DFT results

Task: estimate the PBE+D3(BJ) result for PAsO4 (space group No. 62).
Answer: distance from As to its farthest first-shell neighbor 1.836 Å

Q: What does PBEsol give for InGa3Al2P2As4 (space group P1)?
A: The distance from As to its farthest first-shell neighbor is 2.603 Å.

Q: What does PBEsol give for Nb3AsP2 (space group No. 8) ((001) biaxial strain, ε = +4.5%)?
A: The distance from As to its farthest first-shell neighbor is 2.653 Å and the strain component in the direction normal to (001) is -3.453 %.

Q: What does PBE give for OsRuAs4 (osmium ruthenium arsenide) (space group No. 10) (uniaxial strain ε = +1.5% along [001])?
A: The distance from As to its farthest first-shell neighbor is 2.532 Å and the mean transverse strain ε_trans is -0.257 %.

Q: What does PBE give for thortveitite-type magnesium diarsenate (space group No. 12) (uniaxial strain ε = +2% along [100])?
A: The distance from As to its farthest first-shell neighbor is 1.747 Å and the mean transverse strain ε_trans is -0.518 %.

Q: What does PBEsol give for LiLaVAs2 (lithium lanthanum vanadium arsenide) (space group No. 47) ((100) biaxial strain, ε = +2.4%)?
A: The distance from As to its farthest first-shell neighbor is 3.214 Å and the strain component in the direction normal to (100) is -1.582 %.

Q: What does PBEsol give for In2Al2BAs5 (space group No. 8) ((001) biaxial strain, ε = -2%)?
A: The distance from As to its farthest first-shell neighbor is 2.623 Å and the strain component in the direction normal to (001) is 1.767 %.

Q: What does LDA give for BaZn2As2 (barium zinc arsenide) (space group No. 62) (uniaxial strain ε = +3% along [100])?
A: The distance from As to its farthest first-shell neighbor is 2.569 Å and the mean transverse strain ε_trans is -0.758 %.

Q: What does PBEsol give for FeAsS (space group P21/c) (+2% biaxial strain in the (100) plane)?
A: The distance from As to its farthest first-shell neighbor is 2.424 Å and the strain component in the direction normal to (100) is -0.621 %.

Task: estimate the PBEsol result for Ga2AlPAs2 (space group No. 5) ((001) biaxial strain, ε = +1.5%).
Answer: distance from As to its farthest first-shell neighbor 2.467 Å and strain component in the direction normal to (001) -1.430 %

Q: What does rVV10 give for AsSb3 (space group No. 8) ((100) biaxial strain, ε = -1%)?
A: The distance from As to its farthest first-shell neighbor is 2.777 Å.

Q: What does PBEsol give for Ga7AlP3As5 (space group No. 8) ((001) biaxial strain, ε = -1.6%)?
A: The distance from As to its farthest first-shell neighbor is 2.464 Å and the strain component in the direction normal to (001) is 1.196 %.